[r2SCAN+U+rVV10] Cl5 Cu1 Mn1 Na1 (#15): nearest neighbours (Cu–Cl) = 2.25 Å, nearest neighbours (Mn–Cl) = 2.32 Å, nearest neighbours (Na–Cl) = 2.71 Å
[r2SCAN+rVV10 shifted to the HSE06 gap] SrSI (C2/m): onset of direct absorption at 1 per μm = 3.79 eV, calculated onset above band gap = 0.10 eV, onset of direct absorption at 10 per μm = 4.25 eV, direct absorption at 589 nm = 0.00 per μm, efficiency of an ideal solar cell 0.5 μm thick by direct absorption = 0.3 %
[HSE06 hybrid DFT] NaSm(SeO3)(SeO4) (P21/c) (remark: 4f levels left out): calculated band gap = 5.42 eV
[r2SCAN meta-GGA] Pt1 V3 Zr2 (#194): quadrupole coupling size (V) = 2.63 MHz, highest NQR line (V) = 0.540 MHz